First-principles data

Formula & System & Functional & Remark & Result \\
\hline
gas-phase reaction HCl + SiH3OSiOSiH3 → SiHCl(OSiH3)2 & second reactant: a molecular model of a twofold Si, which is a silylene; surface modeled: silica & r²SCAN-D4//ωB97X-D3(BJ) & not checked against measurements & enthalpy change from reactants to products at 298 K -263.8 kJ/mol \\
gas-phase reaction Cu(Me-amd)2 + H2O → Cu(OH)(Me-amd) + HMe-amd & Me-amd: N,N'-dimethylacetamidinato & ωB97M-V//PBE0-D3(BJ) & not checked against measurements & reaction enthalpy change, ΔH$_{rxn}$ (298 K) 52.4 kJ/mol; Gibbs free energy of reaction at 298 K and 1 bar 42 kJ/mol; Gibbs free energy of reaction at 500 K and 1 bar 32 kJ/mol; Gibbs free energy of reaction at 700 K and 1 bar 21 kJ/mol \\
gas-phase reaction BH2OC(CF3)(CHC(CF3)(O)) → BOC(CF3)(CHC(CF3)(O)) + H2 & - & ωB97M-V//PBE0-D3(BJ) & not checked against measurements & molar enthalpy of reaction at 298 K 222.2 kJ/mol \\
the gas-phase abstraction InF3 + SiCl3 → InF2 + SiCl3F & - & CCSD(T)//ωB97X-D3(BJ) & - & enthalpy change from reactants to products at 298 K -216.2 kJ/mol \\
gas-phase reaction dmbd → CH3C(CH2)CCH2 + CH3 & dmbd: 2,3-dimethylbutadiene & ωB97M-V//PBE0-D3(BJ) & - & molar enthalpy of reaction at 298 K 381.9 kJ/mol \\
gas-phase reaction SiCl3N(CH3)2 → SiCl3NCH3 + CH3 & - & optB88-vdW//PBE0-D3(BJ) & - & molar enthalpy of reaction at 298 K 345.7 kJ/mol \\
gas-phase reaction Te(NHMe)2 → TeH(NHMe) + HN=CH2 & - & CCSD(T)//PBE0-D3(BJ) & not checked against measurements & reaction enthalpy change, ΔH$_{rxn}$ (298 K) 76.2 kJ/mol \\
gas-phase reaction MoH2Cp2 + cyclo[OSiH2OSiH2OSiH2] → MoH(OSiH2OSiH2OSiH3)Cp2 & second reactant: a molecular model of a siloxane ring of three Si; surface modeled: silica & ωB97M-V//ωB97X-D3(BJ) & not checked against measurements & enthalpy change from reactants to products at 298 K 76.3 kJ/mol; ΔG of reaction at 100 °C and 1 bar 135.1 kJ/mol; ΔG of reaction at 200 °C and 1 bar 151.6 kJ/mol; ΔG of reaction at 300 °C and 1 bar 168.1 kJ/mol; ΔG of reaction at 400 °C and 1 bar 184.5 kJ/mol \\
oxidative addition reaction Ru(C$_6$H$_6$) + CH$_3$CH$_2$I → Ru(C$_2$H$_5$)(C$_6$H$_6$)I in the gas phase & - & ωB97M-V//ωB97X-D3(BJ) (ωB97X-V for some structures) & this method missed its lab check on transition metals' reaction enthalpies & enthalpy change from reactants to products at 298 K -287.0 kJ/mol; ΔG of reaction at 100 °C and 1 bar -217.7 kJ/mol; ΔG of reaction at 200 °C and 1 bar -198.6 kJ/mol; ΔG of reaction at 300 °C and 1 bar -179.6 kJ/mol; ΔG of reaction at 400 °C and 1 bar -160.8 kJ/mol \\
the gas-phase reaction TiCp2Me2 + NH3 → TiCp2Me(NH2) + CH4 & - & r²SCAN-D4//PBE0-D3(BJ) & not checked against measurements & reaction enthalpy change, ΔH$_{rxn}$ (298 K) -104.6 kJ/mol \\
reaction Ti(CH$_3$)Cl$_3$(g) + Si$_2$H$_6$(g) → Ti(SiH$_3$)(CH$_3$)Cl$_2$(g) + SiH$_3$Cl(g) & - & ωB97M-V//ωB97X-D3(BJ) & not checked against measurements & enthalpy change from reactants to products at 298 K 86.2 kJ/mol; ΔG of reaction at 100 °C and 1 bar 78.0 kJ/mol; ΔG of reaction at 200 °C and 1 bar 76.7 kJ/mol; ΔG of reaction at 300 °C and 1 bar 75.5 kJ/mol; ΔG of reaction at 400 °C and 1 bar 74.5 kJ/mol \\
gas-phase reaction Co(iPr-amd)2 → Co(iPr-amd)(CH3) + CH3CH(CH3)NCNCH(CH3)CH3 & iPr-amd: N,N'-diisopropylacetamidinate & ωB97M(2)//PBE0-D3(BJ) & not checked against measurements & molar enthalpy of reaction at 298 K 247.4 kJ/mol \\
gas-phase reaction Al(N(CH3)2)2(EtCp) → Al(N(CH3)2)2 + EtCp & - & PBE0-D3(BJ) & not checked against measurements & molar enthalpy of reaction at 298 K 305.5 kJ/mol; reaction entropy ΔS at T = 298 K and p = 1 bar 214 J/(mol K) \\
gas-phase reaction W((CH3)3CN)2(N(CH3)2)2 → W((CH3)3CN)2(CH3NCH2) + HN(CH3)2 & - & optB88-vdW//PBE0-D3(BJ) & not checked against measurements; a species has a lower, rearranged form & molar enthalpy of reaction at 298 K 262.9 kJ/mol \\
gas-phase reaction SiI(CH3)3 → Si(CH2)(CH3)2 + HI & - & optB88-vdW//PBE0-D3(BJ) & not checked against measurements & molar enthalpy of reaction at 298 K 292.0 kJ/mol \\
gas-phase reaction YCl3 + NH3 → YCl2(NH2) + HCl & - & CCSD(T)//PBE0-D3(BJ) & not checked against measurements & reaction enthalpy change, ΔH$_{rxn}$ (298 K) 107.6 kJ/mol \\
gas-phase reaction SiH2(NMe2)2 + H2O → SiH2(NMe2)(OH) + HNMe2 & - & CCSD(T)//PBE0-D3(BJ) & not checked against measurements & reaction enthalpy change, ΔH$_{rxn}$ (298 K) -36.3 kJ/mol \\
the gas-phase protolysis MoO2Cl2 + (CH3)2NNH2 → MoO2(CH3N(CH3)NH)Cl + HCl & - & PW6B95-D3(BJ)//ωB97X-D3(BJ) & the same calculation in ωB97M-V missed its lab check on transition metals' reaction enthalpies & enthalpy change from reactants to products at 298 K -0.5 kJ/mol \\
gas-phase reaction CH2CHCHCCCH2 → CH2CHCCCCH + H2 & - & optB88-vdW//PBE0-D3(BJ) & not checked against measurements & molar enthalpy of reaction at 298 K 145.7 kJ/mol \\
gas-phase reaction SiCl3F → SiCl2F + Cl & - & r²SCAN+rVV10//PBE0-D3(BJ) & - & molar enthalpy of reaction at 298 K 458.1 kJ/mol \\
gas-phase reaction Al(MeCp)I2 → AlHI2 + cyclo[C(CH2)CHCHCHCH] & - & rev-vdW-DF2//PBE0-D3(BJ) & not checked against measurements & molar enthalpy of reaction at 298 K 182.6 kJ/mol \\
gas-phase reaction CH3CHNC(CH3)NC(CH2)CH3 → CH3CHNCNC(CH2)CH3 + CH3 & - & ωB97M(2)//PBE0-D3(BJ) & not checked against measurements & molar enthalpy of reaction at 298 K 348.7 kJ/mol \\
gas-phase ligand exchange Ir(hfac)(CO)2 + AlH3 → IrH(CO)2 + AlH2(hfac) & hfac: hexafluoroacetylacetonate & PBE0-D3(BJ)//ωB97X-D3(BJ) & not checked against measurements & enthalpy change from reactants to products at 298 K -58.1 kJ/mol \\
the gas-phase reaction CF3CHCHC(CF3)O → CF3CHCHCO + CF3 & - & RPBE//PBE0-D3(BJ) & not checked against measurements & molar enthalpy of reaction at 298 K 256.0 kJ/mol \\
gas-phase reaction Ni(acac)2 + HF → NiF(acac) + Hacac & acac: acetylacetonato & PBE0-D3(BJ) & not checked against measurements; a ground state's spin is unsure & reaction enthalpy change, ΔH$_{rxn}$ (298 K) 69.2 kJ/mol; reaction entropy ΔS$_r$ (298 K, 1 bar) 92 J/(mol K) \\
the gas-phase reaction ZrI4 + NH3 → ZrI3(NH2) + HI & - & PBE0-D3(BJ) & not checked against measurements & reaction enthalpy change, ΔH$_{rxn}$ (298 K) 70.9 kJ/mol; reaction entropy ΔS$_r$ (298 K, 1 bar) 45 J/(mol K) \\
formation of IrCl₂ and CH₃Cl from IrCl₃ and CH₃ via gas-phase abstraction & - & PW6B95-D3(BJ)//ωB97X-D3(BJ) & the same calculation in ωB97M-V missed its lab check on transition metals' reaction enthalpies; strong spin-orbit coupling is left out & enthalpy change from reactants to products at 298 K -110.7 kJ/mol \\
gas-phase reaction CH2CHOH → CH2CHO + H & - & PBE0-D3(BJ) & not checked against measurements & molar enthalpy of reaction at 298 K 341.3 kJ/mol; reaction entropy ΔS at T = 298 K and p = 1 bar 118 J/(mol K) \\
gas-phase reaction RhCl3 + NH3 → RhCl2(NH2) + HCl & - & PBE0-D3(BJ) & not checked against measurements; a ground state's spin is unsure & reaction enthalpy change, ΔH$_{rxn}$ (298 K) 1.6 kJ/mol; reaction entropy ΔS$_r$ (298 K, 1 bar) -7 J/(mol K) \\
the gas-phase reaction SiI(CH3)3 → C2H6 + SiICH3 & - & RPBE//PBE0-D3(BJ) & not checked against measurements & molar enthalpy of reaction at 298 K 198.6 kJ/mol \\
gas-phase reaction HfI4 + SiH3OSiOSiH3 → Hf(SiI(OSiH3)2)I3 & second reactant: a molecular model of a twofold Si, which is a silylene; surface modeled: silica & PW6B95-D3(BJ)//ωB97X-D3(BJ) & not checked against measurements; the new group bends back onto the metal, which a surface may not allow; the bond is only partly broken in the product & enthalpy change from reactants to products at 298 K -79.1 kJ/mol \\
the gas-phase reaction Mo(NMe2)4 + HF → MoF(NMe2)3 + HNMe2 & - & PBE0-D3(BJ) & not checked against measurements & reaction enthalpy change, ΔH$_{rxn}$ (298 K) -41.4 kJ/mol; reaction entropy ΔS$_r$ (298 K, 1 bar) 44 J/(mol K) \\